Within r2SCAN, VAgAu (space group No. 12) (2/2 SL) is found to have a mean separation ⟨d⟩ between gold and its 12 closest neighbors of 2.862 Å and a mean separation ⟨d⟩ between silver and its 12 closest neighbors of 2.867 Å.